AlB2-type B$_2$Sc, +2% strain applied along the [11$\bar{2}$0] axis / r2SCAN meta-GGA / lowest optical phonon at the zone centre (negative if imaginary): 411.9 cm⁻¹
rhombohedral ordered Sc$_{0.75}$Al$_{0.25}$N (R$\bar{3}$m), -0.5% strain applied along the [11$\bar{2}$0] axis / GGA-PBE (remark: doubtful: the gap is so narrow that the bands may be inverted) / hole mass (harmonic mean over directions): 0.408 m_e
Hf3ZrSe8, sheet, +2.25% biaxial strain in its plane / CHGNet 0.3.0 (machine-learned potential) / energy relative to the unstrained cell: 3.975 meV/atom / mean in-plane stress, positive in tension: 0.698 N/m
rhombohedral ordered Zr$_{0.75}$Ti$_{0.25}$N (R$\bar{3}$m), ε$_{biax}$ = -3% in the (0001) plane / GGA-PBEsol / density of states within about 0.2 eV of the Fermi level: 0.318 states/eV per atom / energy relative to the unstrained cell: 31.21 meV/atom / mean in-plane stress, positive in tension: -15.53 GPa
hexagonal Cu$_3$Sn (P$\bar{6}$m2) / DFT-LDA / density of states within about 0.2 eV of the Fermi level: 0.398 states/eV per atom / mean Fermi velocity: 7.777 10⁵ m/s
orthorhombic AsNb$_2$P$_3$Ta$_2$ (Pmm2), +2.4% strain along [100], no Poisson relaxation / r2SCAN meta-GGA / mean distance to the nearest neighbour: 2.562 Å / shortest distance from Ta to its first shell of neighbours: 2.556 Å / longest distance from Ta to its first shell of neighbours: 2.622 Å
monoclinic ordered Ga$_{0.75}$Al$_{0.25}$N (Cm) / GGA-PBEsol / volume: 11.1 Å³/atom
trigonal GeO$_8$PbSi$_2$ (P3m1) / r2SCAN meta-GGA / volume: 20.8 Å³/atom
η-AuSn$_4$ (Ccce) / LDA+SOC / density of states within about 0.2 eV of the Fermi level: 0.454 states/eV per atom
monoclinic In$_2$O$_7$Si$_2$ (C2/m), +2.4% strain along [100], no Poisson relaxation / PET-OMat-S (machine-learned potential) / energy relative to the unstrained cell: 5.288 meV/atom / uniaxial stress, positive in tension: 5.522 GPa
SiGe (Cm) / r2SCAN meta-GGA / calculated smallest direct gap: 1.243 eV
NbVO5 (Cc) / PET-OMat-S (machine-learned potential) / bulk modulus: 100 GPa